Computed values

| crystal | symmetry | case | functional | remark | result |
|---|---|---|---|---|---|
| IrRh7 | Fm-3m | - | HSE06 | - | bulk modulus 308 GPa |
| ZnCa2O2I2 | C2/m, monoclinic | - | HSE06 | - | calculated bandgap energy 4.10 eV |
| L12 GaFe3 | Pm-3m, cubic | -0.75% uniaxial strain along [111] | LDA (VWN) | - | magnetization M 1.67 μB per atom |
| HgCd3Se2Te2 | P3m1 | - | PBEsol | - | Hill-averaged shear modulus GH 13.81 GPa; polycrystalline Young's modulus (Hill) 37.66 GPa; C11 65.31 GPa; C12 39.40 GPa; C13 32.48 GPa; C33 74.72 GPa |
| AlGaCu2Se4 | Aem2, orthorhombic | - | PBEsol | - | formation energy per atom -0.50 eV per atom |
| NbW3S3Se5 | P3m1 | - | vdW-DF-cx | doubtful: it includes the strain energy of another functional's geometry | formation energy per atom -0.78 eV per atom |
| InHg2AuS4 | Pmn21, orthorhombic | - | HSE06 | - | calculated minimum direct band gap 1.757 eV |
| W3VZr2 | P4/mmm, tetragonal | - | MACE-MPA-0 (machine-learned potential) | - | formation energy per atom 0.16 eV per atom |
| TaIrCoZn | F-43m | - | HSE06 | doubtful: it includes the strain energy of another functional's geometry | formation energy per atom -0.56 eV per atom |
| Al5FeTi4 | P4/mmm, tetragonal | on the lattice of Mn4FeAl5 | PBEsol+SOC | - | N(E) within ~0.2 eV of EF 0.821 states/eV per atom |
| C7H12Cl6N6O6 | C2, monoclinic | at 3 GPa | rVV10 | without LO-TO splitting | top zone-centre optical mode 3583 1/cm |
| RuIrCo6 | Pmm2 | - | PBEsol | - | formation energy per atom 0.09 eV per atom |